Simulation summary

BaHfSb2O8 (C2/m), on the lattice of BaHfAs2O8
functional: r2SCAN+D3(BJ)-ATM
lowest optical phonon at the zone centre (negative if imaginary): -40.96 cm⁻¹
mean electronic relative permittivity: 3.466
long-wavelength refractive index (mean over directions): 1.862

MgZn₂S₂Se (I4̄m2, No. 119)
functional: PBEsol
lowest optical phonon at the zone centre (negative if imaginary): 74.70 cm⁻¹
mean electronic relative permittivity: 5.714
mean lattice thermal conductivity at 300 K: 12.43 W/(m K)
lattice thermal conductivity across the c axis at 300 K: 13.85 W/(m K)
mean lattice thermal conductivity at 300 K with a single isotope of each element: 12.83 W/(m K)
long-wavelength refractive index (mean over directions): 2.390

3R graphite (C), [112̄0] axis strained uniaxially by +1%
functional: r2SCAN+rVV10
lowest optical phonon at the zone centre (negative if imaginary): 881.8 cm⁻¹

Ni₅Cu (P4/mmm, No. 123)
functional: MACE-MPA-0 (machine-learned potential)
lowest optical phonon at the zone centre (negative if imaginary): 105.3 cm⁻¹

LiHSe (Cc)
functional: r2SCAN
lowest optical phonon at the zone centre (negative if imaginary): 80.05 cm⁻¹

Pb₃Sn₂S₄Se (R3m, No. 160)
functional: PBEsol
lowest optical phonon at the zone centre (negative if imaginary): 34.35 cm⁻¹

V2Ru (P-3m1)
functional: PET-OMat-S (machine-learned potential)
lowest optical phonon at the zone centre (negative if imaginary): 191.3 cm⁻¹

ordered Ta₀.₅Nb₀.₅P (Pmm2, No. 25), (010) plane strained biaxially by -1.5%
functional: PBEsol
lowest optical phonon at the zone centre (negative if imaginary): 83.56 cm⁻¹

Pd₈Te (I4/mmm, No. 139), [001] axis strained uniaxially by +1%
functional: PBEsol
lowest optical phonon at the zone centre (negative if imaginary): 75.84 cm⁻¹

CuHg₂GaTeS₃ (P1, No. 1)
functional: PBEsol
lowest optical phonon at the zone centre (negative if imaginary): 30.68 cm⁻¹

thortveitite-type Sc₂Ge₂O₇ (C2/m, No. 12), (100) plane strained biaxially by -1.5%
functional: MACE-MPA-0+D3(BJ) (machine-learned potential)
lowest optical phonon at the zone centre (negative if imaginary): -51.93 cm⁻¹

La3BiO3 (C2/m)
functional: PBEsol
lowest optical phonon at the zone centre (negative if imaginary): 44.83 cm⁻¹